Q: What does r2SCAN+rVV10 give for the reaction Al* + 3 F* + 3 SiCl4(g) → Al vacancy + AlCl3(g) + 3 SiFCl3(g) at a top Al atom (originally bonded to 5 F) on amorphous-state AlF$_3$ (1.39 nm² surface cell) (remark: this method missed its lab check on which materials etch; one site of one small amorphous model)?
A: The total reaction energy per atom removed is 3.43 eV.